Computed values

[DFT-PBEsol] YLa2MgO (space group P4/mmm), neutral Y_La defect, vs. pure elements, 30 atoms/cell: formation energy = 0.0 eV
[MACE-MPA-0 (machine-learned potential)] ZrNi2Cu (space group I4/mmm): lowest optical phonon at the zone centre (negative if imaginary) = 128.5 cm⁻¹
[DFT-r2SCAN] Mo3Ta4 (space group R3m): density of states within about 0.4 eV of the Fermi level = 0.814 states/eV per atom
[DFT-PBEsol] Pd2Ni3 (space group R-3m): net magnetic moment = 0.5 μB per atom
[MS-PBEl] ZrAg3KSe2S2 (space group Cmm2): hole mass (harmonic mean over directions) = 0.880 m_e, energy of mixing from KAg3ZrSe4 and KAg3ZrS4 in the P-43m structure = -5.16 meV/atom
[BEEF-vdW] Zn11NiMg (space group P-1) (remark: doubtful: the k-mesh, or the interpolation on it, may be too coarse): density of states within about 0.4 eV of the Fermi level = 0.315 states/eV per atom
[DFT-PBEsol] Co2Sc2Si (space group Immm), (100) slab, thickness t = 3.8 Å: work function = 3.8 eV
[r²SCAN+D3(BJ)-ATM] HfCs2F4Cl2 (space group C2/m), neutral Va_F defect, vs. pure elements, 36 atoms/cell: formation energy = 6.8 eV
[MEAM (force field)] Ni7Co2Fe3 (space group C2): shear modulus (Hill average) = 91.20 GPa, Young's modulus (Hill average) = 236.8 GPa, Poisson's ratio (Hill average) = 0.298, longitudinal speed of sound in a polycrystal = 6.087 km/s, transverse speed of sound in a polycrystal = 3.263 km/s, elastic Debye temperature = 484.2 K
[DFT-r2SCAN] Zn4Be3Te7 (space group R3m), Bi_Te defect (site 5 of 7), 3.57% Bi doping (remark: doubtful: the moment doesn't fit the electron count, so bands are partly filled on this k-mesh): net spin moment of the cell = 0.557 μB, largest spin moment on one atom = 0.093 μB
[PBEsol+D3(BJ)] BiHgBaNa (space group F-43m) (remark: doubtful): mean electron effective mass = 0.44 electron masses
[DFT-PBEsol] NbMo11Al4 (space group I-42m), neutral Nb-on-Mo antisite (site 3 of 3), 32-atom cell, from the pure elements: formation energy = -0.1 eV